Simulation summary

We ran ωB97X-D3(BJ) on the gas-phase ligand exchange MoH2(EtCp)2 + AlH3 → MoH3(EtCp) + AlH2(EtCp) and found that its r(Al–C) for the bond formed in the second product is 2.22 Å, its Mayer bond order of the new Al-C bond in the second product is 1.87 and its Hirshfeld charge on Al in the second product is 0.39 e.
We ran ωB97X-D3(BJ) on the gas-phase protolysis Al(CH3)3 + PH3 → Al(CH3)2(PH2) + CH4 and found that its first reactant's reacting Al–C bond length is 1.96 Å, its BO_Mayer(Al–C) of the reacting bond in reactant 1 is 1.05, its Al partial charge in the first reactant (Hirshfeld scheme) is 0.59 e, its bond distance d(H–P) (reactant 2, reacting bond) is 1.42 Å and its MBO of the reacting H–P bond in reactant 2 is 0.98.
When the pre-reaction complex of the gas-phase ligand exchange Mo(CH2CHCH2)4 + AlH3 → MoH(CH2CHCH2)3 + AlH2(CH2CHCH2) (2S+1 = 1) is calculated with ωB97X-D3(BJ), the separation of the aluminum and carbon atoms between which the reaction forms a bond is 2.48 Å and the MBO of the Al–C bond that forms in the reaction is 0.40.
We ran ωB97X-D3(BJ) on gas-phase silyl group transfer between Al(CH3)2Cl and Si2Cl6 producing Al(SiCl3)(CH3)Cl and SiCl3CH3 and found that its first reactant's reacting Al–C bond length is 1.94 Å, its BO_Mayer(Al–C) of the reacting bond in reactant 1 is 1.10, its Al partial charge in the first reactant (Hirshfeld scheme) is 0.58 e, its silicon-silicon internuclear separation in the reacting bond of the second reactant is 2.31 Å, its bond order (Mayer) of the second reactant's Si-Si bond involved in the reaction is 0.90 and its Si Hirshfeld charge (reaction site, second reactant) is 0.24 e.
We ran ωB97X-D3(BJ) on the transition state for the gas-phase ligand-exchange reaction AlH(CH3)2 + TiCl4 → AlH(CH3)Cl + Ti(CH3)Cl3 (singlet-state reaction) and found that its interatomic distance R(Al-C) of the cleaving bond is 2.81 Å, its Mayer bond order for the Al-C bond being cleaved is 0.14, its interatomic distance R(Ti-Cl) of the cleaving bond is 3.40 Å, its Mayer bond order for the Ti-Cl bond being cleaved is 0.09, its length of the forming Al–Cl bond is 2.12 Å and its Mayer's bond order for the nascent aluminum-chlorine bond is 1.08.